| crystal | case | theory | r(Mo-O) [Å] | shortest Mo–Mo bond length [Å] | maximum bond distance r_max(Mo–Mo) [Å] | bond length between surface Mo and adsorbate N [Å] |
|---|---|---|---|---|---|---|
| 0.5 ML O(3-fold hollow)/Mo(110)-(2×1) | surface Mo atom (bonded to O and 10 Mo, and to N of the adsorbate; 1.0 Å below the adsorbate-free surface's top heavy atom) beside intact adsorbed BuNH2, adsorbed at an areal density of 0.89/nm² | r²SCAN+rVV10 | 2.11 | 2.60 | 3.28 | 2.34 |